Computed values

We ran r2SCAN+rVV10 on BI3 in P63/m, No. 176 and found that its centroid of the B-projected phonon DOS is 546 cm-1 and its centroid of the I-projected phonon DOS is 76 cm-1.
When Ba3ZnSb2O9 in P63/mmc (at 600 K) is calculated with r2SCAN, the median heat-carrier MFP is 1.5 nm, the median group velocity of heat-carrying phonons is 2.2 km s⁻¹ and the median phonon scattering time for heat-carrying modes is 0.99 ps.